Off-center substitutional Cl at the Al site in Al4 Ca1 [I4/mmm] (Al 4e site) was studied in LAK + defect scattering theory (remark: not checked against measurements; a host atom left its site as it relaxed), where its direction-averaged residual resistivity per atomic percent in the dilute limit equals 31.8 μΩ cm per at.%.
H in an interstitial position (H_i) in tantalum disilicide (TaSi2) [P6_222] was studied in LAK + defect scattering theory (remark: not checked against measurements), where its direction-averaged residual resistivity per atomic percent in the dilute limit equals 3.33 μΩ cm per at.%.
Within LAK + defect scattering theory, off-center substitutional C at the Ni site in nickel monoaluminide (NiAl) [Pm-3m] (remark: not checked against measurements) is found to have a Δρ0/c in the dilute limit of 13.2 μΩ cm per at.%.
Within r²SCAN + defect scattering theory, off-center F on Si's site in PtSi [Pnma] (remark: not checked against measurements; the crystal distorts easily, so it may depend on the cell; may depend on the cell's size) is found to have a direction-averaged residual resistivity per atomic percent in the dilute limit of 42.3 μΩ cm per at.%.
Within PBEsol + defect scattering theory, a Ti substitutional on Al (TiAl) in niobium trialuminide (Al3Nb) [I4/mmm] (D0_22-ordered, aluminum site at Wyckoff 2b) (remark: not checked against measurements; only the initial slope, as a whole at.% may add far less) is found to have a direction-averaged residual resistivity per atomic percent in the dilute limit of 68.0 μΩ cm per at.%.
Within RPBE + defect scattering theory, interstitial C in Ir [Fm-3m] (remark: spin-orbit coupling would change it) is found to have a Δρ0/c in the dilute limit of 2.11 μΩ cm per at.%.
P in an interstitial position (P_i) in copper (Cu) [Fm-3m] was studied in RPBE + defect scattering theory (remark: a host atom left its site as it relaxed), where its Δρ0/c in the dilute limit equals 9.36 μΩ cm per at.%.
Within RPBE + defect scattering theory, a Cu substitutional on Al (CuAl) in Al1 Ir1 [Pm-3m] (remark: not checked against measurements; may not be converged with the cell's size; spin-orbit coupling would change it) is found to have a Δρ0/c in the dilute limit of 6.35 μΩ cm per at.%.